Formula, Method, Remark, lg K for complex formation at 25 °C
stepwise complex formation reaction [HfF2(H2O)6]²⁺ + F⁻ ⇌ [HfF3(H2O)5]⁺ + H2O in aqueous medium, r²SCAN-D4/SMD//B3LYP-D4 with 12 explicit outer waters, the same calculation in ωB97M-V/SMD missed its lab check; the method's mean absolute error on like measurements is 1.9 log units, 7.9